## Y₃Ag₂Al (P3̄m1, No. 164), neutral Ag vacancy, 36-atom cell
r2SCAN meta-GGA results
near-Fermi-level density of states (DOS, window half-width ≈ 0.4 eV): 0.723 states/eV per atom

## Ti₂W₁₀Al₃Cu (Fmm2, No. 42)
r2SCAN meta-GGA results
near-Fermi-level density of states (DOS, window half-width ≈ 0.4 eV): 0.744 states/eV per atom
E_mix (ref. TiW₅Al₂ and TiW₅Cu₂, both P4̄m2): 17.05 meV per atom